DFT results

CrNbSe4 [Pmn21], sheet, 1 layer | WC | DOS near EF (about ±0.2 eV): 0.417 states/eV per atom | spin polarization near EF: 9.41 % | largest single-site spin moment (m_max): 2.349 Bohr magnetons